Calculated properties

We ran r2SCAN+rVV10 on a Mn interstitial in 2H-WSe<sub>2</sub> and found that its nearest-neighbour distance d<sub>NN</sub> of Mn (neighbour: Se), charge +2 is 2.56 Å, its nearest-neighbour distance d<sub>NN</sub> of Mn (neighbour: Se), charge +1 is 2.56 Å, its nearest-neighbour distance d<sub>NN</sub> of Mn (neighbour: Se), charge 0 is 2.30 Å and its nearest-neighbour distance d<sub>NN</sub> of Mn (neighbour: Se), charge -1 is 2.29 Å.